Computed values

Formula	Space group	Theory	Remark	Computed E_gap [eV]	lab value
Dy2O3	Ia-3	HSEsol	4f levels left out	5.46	band gap = 5.0 eV